Computed values

compound	space group	case	functional	remark	result
monoclinic SnTi2TaSe8	#10	-	r²SCAN+D3(BJ)	doubtful	density of states within about 0.4 eV of the Fermi level 0.289 states/eV per atom
trigonal Ge2C	#156	at 6 GPa	SCAN	-	density of states within about 0.4 eV of the Fermi level 0.138 states/eV per atom
TaTe2	Cmce	on the lattice of ReTe2	DFT-LDA	-	density of states within about 0.4 eV of the Fermi level 0.597 states/eV per atom
hexagonal Sn3Mn6ScSi3	#187	+2.4% biaxial strain in the (0001) plane, other dimensions held	DFT (PBEsol)	-	density of states within about 0.4 eV of the Fermi level 0.588 states/eV per atom; spin polarisation near the Fermi level 1.31 %; largest spin moment on one atom 2.126 μB; energy relative to the unstrained cell 17.12 meV/atom; mean in-plane stress, positive in tension 7.630 GPa